First-principles data

TlPu2O2 (thallium plutonium oxide) (I4/mmm, tetragonal) / DFT (r2SCAN) / energy of formation: -2.36 eV per atom
TiRhSi2 (titanium rhodium silicide) (Pnma, orthorhombic) / DFT (r2SCAN) / energy of formation: -0.76 eV per atom
Ca-Pt-Ga compound Ca3Pt3Ga8 (C2/m, monoclinic) / DFT (r2SCAN) / energy of formation: -0.75 eV per atom
Cu3NiCl8 (copper nickel chloride) (C2/m, monoclinic) / r2SCAN+U+rVV10 / energy of formation: -0.79 eV per atom